First-principles data

We ran r2SCAN on tetragonal Pb2HfO4 in I4/mmm, No. 139 and found that its E_form is -2.23 eV atom⁻¹.